First-principles data

Compound; Symmetry; Case; Functional; Remark; Result
wurtzite zinc(II) oxide; P6_3mc; H–vacancy defect pair (H_i–V_Zn), total magnetic moment 2 μB for q = +1 and 1 μB for q = 0; HISS; such values missed their lab check; "Franck–Condon shift d_FC in charge state +1, from the geometry of charge state 0 0.96 eV; Huang-Rhys parameter for charge state +1, from the relaxed geometry of charge state 0 33; effective phonon energy ħΩ in charge state +1, along the +1/0 configuration coordinate 25 meV; Franck–Condon shift d_FC in charge state 0, from the geometry of charge state +1 1.12 eV; Huang-Rhys parameter for charge state 0, from the relaxed geometry of charge state +1 35; effective phonon energy ħΩ in charge state 0, along the +1/0 configuration coordinate 28 meV"
MgO; Fm-3m; Ga on Mg's site next to interstitial H, in its lowest form at each charge; DFT-r2SCAN; not checked against measurements; "minimum principal component of the elastic dipole tensor for q = 0 (positive = expansive) 7.8 eV; middle principal value of the elastic dipole tensor P_ij at q = 0 (positive = expands the crystal) 14.4 eV; highest principal component of the elastic dipole tensor, P_max (charge state 0, positive for expansion of the host) 14.4 eV"
InF3(01-12) slab; -; reaction In(NMe3)2* + 3 F* → In vacancy + InF3(NMe3)2(g) at a top In atom (originally bonded to 6 F), 1.17 nm^2 surface supercell; rev-vdW-DF2//r2SCAN+rVV10; "not checked against measurements; a state may be metastable"; desorption energy (E_des) of the etch product 2.27 eV
N2 adsorbed on Mo(110) already carrying 8.9 Cl adatoms per square nanometre; -; cell cross-section 1.12 nm^2; RPBE//rev-vdW-DF2; "the same calculation in rev-vdW-DF2 missed its lab check on clean surfaces; it binds differently on the clean surface"; coverage-induced change in adsorption energy from the clean surface (positive if weaker) 0.84 eV
one sulfur atom on free-standing single-layer hexagonal BN containing a single boron vacancy; -; -; RPBE-D3(0) on r2SCAN+rVV10 geometries; barely checked against measurements; "E_b (most stable site, vs. free atom, positive when bound) 6.25 eV; relative stability vs an adatom on the pristine sheet at the deepest site (negative = more stable) -5.53 eV"
(001)-oriented polar orthorhombic HfO2 (space group Pca2_1) between short-circuited titanium-terminated TiN(111) electrodes; -; 8 cation planes thick, rock-salt TiN strained to fit the film, abrupt single-domain model, polarization counted from cubic fluorite, with 1/2 F added for each outermost cation at its top interface, polarized away from the top interface, planes counted from the interface that the polarization points away from; r2SCAN+rVV10; not checked against measurements; "out-of-plane polar shift between the cation and anion sublattices at cation layer 2 0.27 angstrom; out-of-plane polar shift between the cation and anion sublattices at cation layer 3 0.28 angstrom; out-of-plane polar shift between the cation and anion sublattices at cation layer 4 0.29 angstrom; out-of-plane polar shift between the cation and anion sublattices at cation layer 5 0.29 angstrom; out-of-plane polar shift between the cation and anion sublattices at cation layer 6 0.29 angstrom; out-of-plane polar shift between the cation and anion sublattices at cation layer 7 0.29 angstrom"
the reaction BH3* → BH2* + H* on Rh(211) precovered with 1.7 acac per nm²; -; 1.78 nm² cell, acac: acetylacetonate; r2SCAN+rVV10//rev-vdW-DF2; "the same calculation in rev-vdW-DF2 missed its lab check on clean surfaces' barriers; an adsorbed state may be short-lived; the slab's lower magnetic state isn't used"; transition-state energy relative to the separately adsorbed products 0.50 eV
gaseous Hf(SH); -; name: (sulfanyl)hafnium; binary-encounter-Bethe (BEB) theory on Hartree-Fock orbitals with an ωB97M-V threshold; "not checked against measurements; its ionization threshold is unsure"; "Maxwellian electron-impact ionization rate coefficient at T_e = 2 eV 2e-15 m³/s; Maxwellian electron-impact ionization rate coefficient at T_e = 3 eV 9e-15 m³/s"
VAl3 (vanadium trialuminide); I4/mmm; D0₂₂, uniaxial tension along [110], other stresses relaxed; DFT-r2SCAN; -; small-strain Young's modulus 313 GPa
ordered Ga0.125Al0.875N; Cm; Li incorporated on the Ga sublattice (Li_Ga), chemically ordered alloy; r2SCAN with HSE06 band edges + a polaron self-interaction correction; the host's gap may be too narrow; "(1-/2-) double acceptor level above the valence band 2.16 eV; (1-/2-) double acceptor level below the conduction band 3.07 eV"
the aqueous cleavage of the Si-N bond of Si(NH2)2(OH)-NHSiH3 (a cluster model of silicon nitride) by HF; -; 2 further explicit waters, etchant at 1 mol/L, associative path; PBE0-D3(BJ)/SMD//B3LYP-D4; this method missed its lab check; "free energy of the adduct INT4 relative to the isolated reactants at 25 °C -56.1 kJ/mol; ΔG(INT5, adduct) at 25 °C relative to separated reactants -13.7 kJ/mol; relative free energy of the H-transfer TS6 with respect to the isolated reactants at 25 °C -14.5 kJ/mol; G(Int6, adduct) − G(separated reactants) at 25 °C -19.2 kJ/mol; ΔG(TS7) vs. separated reactants, Si–N bond breaking, T = 25 °C -11.3 kJ/mol; Gibbs free energy of the product complex relative to the separated reactants at 25 °C -70.8 kJ/mol"
clean Ni(111) single-crystal surface; -; ordered monolayer of the amine C8H19N (R-NH2 → RNH2*, R = octyl), grafting density 3.85 molecules/nm², 1 per simulation cell; optB88-vdW on rev-vdW-DF2 geometries; "not checked against measurements; uncertain by about 0.2 μB"; m_spin(coated FM slab) − m_spin(uncoated FM slab) -0.2 μB per molecule
vapor-phase elimination of atomic Br from PtBr2(CO)2 to give PtBr(CO)2; -; -; CCSD(T)//ωB97X-D3(BJ); not checked against measurements; energy required to break the bond at T = 0 K 2.87 eV
the gas-phase abstraction In(CH3)3 + Br → In(CH2)(CH3)2 + HBr; -; -; ωB97M-V//ωB97X-D3(BJ); -; "H(products) − H(reactants) at 298 K 60.7 kJ/mol; reaction Gibbs free energy (T = 100 °C, p = 1 bar) 49.4 kJ/mol; reaction Gibbs free energy (T = 200 °C, p = 1 bar) 45.7 kJ/mol; reaction Gibbs free energy (T = 300 °C, p = 1 bar) 41.9 kJ/mol; reaction Gibbs free energy (T = 400 °C, p = 1 bar) 37.9 kJ/mol"
Au (gold); Fm-3m; interstitial N (N_i) diffusion, exposed to N2 at 1 bar, extrapolated from infinite dilution, ignoring compound formation; r2SCAN + harmonic transition-state theory; this method missed its lab check on diffusivities; "log₁₀ of the permeability Φ (atoms m⁻¹ s⁻¹) at 100 °C -42.9; log₁₀ of the permeability Φ (atoms m⁻¹ s⁻¹) at 400 °C -15.6; log₁₀ of the permeability Φ (atoms m⁻¹ s⁻¹) at 800 °C -2.8"
reaction TiBr4* → TiBr3* + Br* on Al-terminated γ-TiAl(110) precovered with 17.5 Al per nm²; -; cell cross-section 1.37 nm^2; harmonic transition-state theory on optB88-vdW//rev-vdW-DF2; "the same calculation in rev-vdW-DF2 missed its lab check on clean surfaces' barriers; may be too fast, as any rise to the separated fragments isn't counted"; "200 °C forward rate constant, log10(k/s⁻¹) 11.3; 300 °C forward rate constant, log10(k/s⁻¹) 11.5; 400 °C forward rate constant, log10(k/s⁻¹) 11.7; log10 of the reactive sticking probability at 300 °C 0.0"